Calculated properties

Within r²SCAN, the (100) face of orthorhombic SrAg (space group Pnma) (Sr-terminated, with Ag beneath) is found to have a surface energy of 0.64 J m-2.

The point defect Mg(Nd) in rhombohedral neodymium gallium borate (space group R32) (in the growth that favours it most) was studied in r2SCAN with HSE06 band edges (remark: further charges may be stable), where its ΔEf(q = -1) with the Fermi energy at the VBM equals 3.14 eV.